Relaxed structures from a DFT study of Mg on B's site next to a vacancy of N in BN (P63/mmc); at the measured lattice

They can include metastable forms, forms that only their symmetry keeps from distorting, and reference structures, such as a clean host or a free molecule. Many lattices were held, and may come from another functional. Learned potentials proposed many of the starting structures, and made any amorphous part.

A supercell with the defect (83 B, 1 Mg and 83 N atoms, charge -1, net moment 1 μB), relaxed in HSE06:
167
Lattice="-8.764 6.5056 -6.661 -8.764 6.5056 6.661 8.764 6.5056 -6.661" pbc="T T T"
B 1.136 12.112 -11.715
N -1.289 13.929 -11.386
Mg -1.008 12.157 -10.729
N -1.263 12.292 -8.411
B -6.277 9.401 -8.335
B -3.775 9.401 -8.324
B -1.267 9.399 -8.295
B 1.241 9.399 -8.29
B 3.743 9.401 -8.309
N -5.023 10.126 -8.328
N -2.519 10.125 -8.303
N -0.014 10.122 -8.26
N 2.49 10.125 -8.296
B -5.026 11.57 -8.32
B -2.534 11.564 -8.329
B 0.005 11.561 -8.291
N -6.276 12.294 -8.327
N -3.772 12.294 -8.3
B -6.277 13.74 -8.326
B -3.774 13.742 -8.308
B -1.267 13.759 -8.328
N -5.024 14.463 -8.313
N -2.52 14.464 -8.29
B -5.025 15.91 -8.322
N -6.276 16.631 -8.332
N -8.787 9.477 -5.083
B -10.046 10.194 -5.052
B -7.546 10.169 -5.06
N -9.976 16.065 -5.056
B -8.644 16.848 -5.065
N -6.279 5.045 -5.024
N -3.786 5.077 -5
N -1.289 5.087 -4.998
N 1.204 5.098 -5.015
N 3.687 5.108 -5.036
B -5.054 5.79 -5.013
B -2.544 5.806 -4.998
B -0.042 5.816 -5.003
B 2.456 5.828 -5.017
N -7.614 7.159 -5.033
N -5.066 7.235 -5.019
N -2.551 7.251 -5
N -0.042 7.263 -4.999
N 2.463 7.278 -4.996
B -6.358 7.91 -5.031
B -8.829 8.015 -4.965
B -3.815 7.963 -5.007
B -1.297 7.976 -4.995
B 1.215 7.99 -4.995
B 3.731 8.003 -4.973
N -6.319 9.391 -5.032
N -3.803 9.41 -5.003
N -1.292 9.422 -4.993
N 1.215 9.437 -4.991
N 3.723 9.461 -4.996
B -5.066 10.118 -5.012
B -2.548 10.134 -4.994
B -0.037 10.149 -4.989
B 2.472 10.165 -4.995
N -10.038 11.649 -5.046
N -7.537 11.623 -5.041
N -5.045 11.576 -5.006
N -2.536 11.58 -4.994
N -0.033 11.595 -4.994
B -6.285 12.326 -5.016
B -3.79 12.296 -4.994
B -1.285 12.309 -4.986
B -8.786 12.366 -5.042
N -3.772 13.741 -4.99
N -8.776 13.816 -5.035
N -6.272 13.771 -5.007
N -1.277 13.754 -4.992
B -7.52 14.521 -5.024
B -5.015 14.471 -4.996
B -2.526 14.473 -4.988
B -10.003 14.601 -5.046
N -4.991 15.907 -4.996
N -7.487 15.957 -5.03
B -6.23 16.629 -5.018
N 6.128 5.059 -4.881
B 4.965 5.82 -4.945
N 4.967 7.292 -4.914
B 6.238 8.038 -4.891
B -2.518 2.894 -1.652
B -0.016 2.894 -1.662
N -3.771 3.619 -1.658
N -1.267 3.619 -1.669
N 1.237 3.619 -1.676
B -3.769 5.064 -1.663
B -1.267 5.064 -1.674
B 1.236 5.064 -1.674
N -5.022 5.788 -1.652
N -2.519 5.788 -1.676
N -0.015 5.788 -1.68
B -5.021 7.235 -1.66
B -2.518 7.234 -1.675
B -0.016 7.234 -1.676
N -3.771 7.957 -1.674
N -1.267 7.956 -1.679
N 1.237 7.957 -1.673
B -11.284 9.407 -1.651
B -8.778 9.407 -1.654
B -6.273 9.405 -1.664
B -3.769 9.404 -1.664
B -1.267 9.404 -1.666
B 1.234 9.404 -1.67
N -12.536 10.127 -1.66
N -10.031 10.127 -1.66
N -7.527 10.127 -1.664
N -5.023 10.126 -1.67
N -2.519 10.125 -1.663
N -0.016 10.124 -1.679
B -15.042 11.572 -1.673
B -12.537 11.573 -1.673
B -10.031 11.573 -1.673
B -7.526 11.573 -1.671
B -5.02 11.572 -1.66
N -13.787 12.295 -1.678
N -11.284 12.295 -1.675
N -8.779 12.295 -1.672
N -6.275 12.294 -1.668
N -3.771 12.294 -1.651
B -13.79 13.74 -1.676
B -11.284 13.74 -1.671
B -8.778 13.74 -1.661
B -6.273 13.739 -1.656
N -15.039 14.463 -1.677
N -12.536 14.463 -1.671
N -10.031 14.462 -1.654
N -5.023 14.462 -1.65
B -6.269 5.064 -1.629
N -7.523 5.79 -1.596
B -7.523 7.238 -1.627
N -8.778 7.959 -1.628
N -6.274 7.958 -1.65
B -2.517 11.572 -1.637
B -0.016 11.571 -1.645
N -1.267 12.293 -1.646
B -3.769 13.738 -1.642
B -1.267 13.737 -1.637
N -7.527 14.462 -1.649
N -2.519 14.462 -1.645
N -2.548 2.992 1.631
B -3.787 3.697 1.638
N -3.779 5.147 1.631
B -5.039 5.841 1.642
B -2.517 5.879 1.622
N -5.04 7.279 1.628
N -2.503 7.331 1.616
B -6.291 7.996 1.639
B -3.783 8.008 1.6
N -6.299 9.438 1.629
N -3.801 9.43 1.572
B -7.546 10.158 1.646
B -5.043 10.17 1.607
B -2.554 10.195 1.63
N -6.292 5.106 1.658
B -7.543 5.819 1.664
N -7.543 7.264 1.658
B -8.792 7.981 1.665
N -11.282 9.414 1.671
N -8.793 9.426 1.66
B -12.527 10.138 1.668
B -10.041 10.146 1.667
N -7.527 5.789 4.981
B -7.529 7.232 4.997
N -8.779 7.956 5.002
